Computed values

r²SCAN gives vacancy-ordered double perovskite Cs₂TeBr₆ a formation energy from the elements of -1.37 eV/atom.

HSE predicts that a boron atom occupying a carbon lattice site (B_C) (site 2 of 4) in Ta₅Nb₂C₇ (space group No. 166) (x_B = 14.3%) has a DOS near EF (about ±0.4 eV) of 0.271 states/eV per atom.

GFN1-xTB (tight binding) predicts that AlGa4NP4 (space group P1) has an arithmetic mean of the Voigt and Reuss shear moduli of 40.31 GPa, a Hill-averaged Young's modulus of 101.8 GPa, a maximum zone-centre phonon frequency ω_max of the modelled cell of 434.3 cm⁻¹, a ΔH_mix relative to Al₅NP₄ (I4̄) and Ga₅NP₄ (I4̄) of -36.55 meV atom⁻¹, a Hill-averaged Poisson ratio of 0.263 and an empirically predicted hardness HV of 6.086 GPa.

BEEF-vdW predicts that a sodium atom occupying a calcium lattice site (Na_Ca) in SrCaPd₄Sn₂ (space group No. 187) (site fraction 1/4) (remark: doubtful: it includes the strain energy of another functional's geometry) has a substitution energy of 1.42 eV.